Computed values

Within optB88-vdW//rev-vdW-DF2, the reaction SiHOC(CH3)(CHC(CH3)(O))* → SiOC(CH3)(CHC(CH3)(O))* + H* on Rh(111) (remark: not checked against measurements) is found to have a reaction energy at infinite separation of the adsorbed species of -0.03 eV.
Within binary-encounter-Bethe (BEB) theory on Hartree-Fock orbitals with an ωB97M-V threshold, gaseous Ca(O2CH) (name: (formato)calcium) (remark: not checked against measurements) is found to have a total electron ionization cross section at 8 eV of 1.80 Å², a total electron ionization cross section at 10 eV of 2.77 Å², a total electron ionization cross section at 12 eV of 3.39 Å², a total electron ionization cross section at 15 eV of 4.25 Å², a total electron ionization cross section at 20 eV of 5.47 Å² and a total electron ionization cross section at 30 eV of 7.11 Å².
Within r2SCAN+rVV10//rev-vdW-DF2, CH$_2$CCHCCH on Mo(111) (remark: the same calculation in rev-vdW-DF2 missed its lab check) is found to have an adsorption energy E$_{ads}$ (negative = bound) of -5.79 eV and a formation energy relative to CH$_4$(g) and H$_2$(g) of 4.54 eV.
Within HISS, a Si dangling bond back-bonded to three Si atoms near the SiO$_2$/Si(001) interface (model 3) (0.8 Å into the Si from interface 2, total charge +1, reaction: Si-H + H on an anion → bare Si + H2) (remark: one path at one site in one model; the H2 is bound to the site; the reactants have a lower arrangement; the same calculation in HSE06 missed its lab check) is found to have an initial-state energy relative to the isolated neutral dangling bond, gas-phase H$_2$ and a hole at the Si valence-band maximum of -0.11 eV.